Simulation summary

We ran LDA on Pca2₁ HfO2 with 3.12% Ba on cation sites, compensated by vacancies on 1.56% of O sites (stress-free, one quasi-random Hf31BaO63 cell) (remark: not checked against measurements) and found that its average ion-clamped dielectric constant ε_∞ is 5.14.
We ran LDA on tetragonal (P42/nmc) Hf0.5Zr0.5O2 with Al on 12.5% of the cation sites, Ce on 6.25% of the cation sites and compensating vacancies on 3.12% of the O sites (stress-free, one quasi-random Hf13Zr13Al4Ce2O62 cell) (remark: not checked against measurements; the tetragonal cell is distorted, and is tetragonal only on average) and found that its average ion-clamped dielectric constant ε_∞ is 5.22.
We ran r2SCAN on Pca2₁ ZrO2 with 6.25% Lu on cation sites, compensated by vacancies on 1.56% of O sites (stress-free, one quasi-random Zr30Lu2O63 cell) (remark: not checked against measurements) and found that its average ion-clamped dielectric constant ε_∞ is 4.95.
When Pca2₁ Hf0.75Zr0.25O2 with 12.5% La on cation sites, compensated by vacancies on 3.12% of O sites (stress-free, one quasi-random Hf21Zr7La4O62 cell) is calculated with PBEsol (remark: not checked against measurements), the average ion-clamped dielectric constant ε_∞ is 5.14.